Simulation summary

Q: What does r²SCAN+rVV10 give for the Sb2Te2Se/MoO3 vdW heterojunction (remark: unreliable, as it has next to no gap)?
A: The binding energy is 15.9 meV/Å² and the spacing is 3.07 Å.

Task: estimate the r²SCAN+rVV10 result for the MgI2/CdI2 vdW heterojunction.
Answer: binding energy 8.89 meV/Å², spacing 3.84 Å and interface dipole -0.0202 eV